DFT results

free-standing Hf0.5Zr0.5O2 slab (parent phase: non-polar orthorhombic Pbcn, orientation: (101), cation layers: 8), indexed on a 4.9 × 5.7 × 5.2 Å cell, Hf and Zr in alternate planes, with 2 H2O taken up on each face per 41 Å² cell; r2SCAN+rVV10 (remark: not checked against measurements; it may have no barrier to the lower form; sensitive to the arrangement of H; only metastable; the k-mesh can miss a band edge); electron affinity (EA) from the bulk conduction band minimum, higher-vacuum-level face 1.91 eV; electron affinity χ of the lower-E_vac face, referenced to the bulk conduction band minimum 1.79 eV